With LAK on r2SCAN geometries, we obtain for a Ga atom (bonded to 4 O; 2.70 Å from the defect) at interstitial H (charge +1; as a hydroxyl; nearest metals In at 2.6 Å, Zn at 2.6 Å, In at 2.6 Å, Ga at 2.7 Å and Zn at 2.9 Å) in amorphous InGaZnO<sub>4</sub> quenched at 3 K/ps (remark: such values missed their lab check; a learned potential made the glass; includes a lasting rearrangement of the glass) a C_Q(⁷¹Ga) of 16.6 MHz.